First-principles data

Q: What does r²SCAN+D3(BJ) give for Mo3 Se1 Te7 W1 in Pm, monoclinic (biaxially strained by +2.4% in the (001) plane, cell otherwise fixed) (remark: doubtful)?
A: The energy relative to the unstrained cell is 14.96 meV/atom.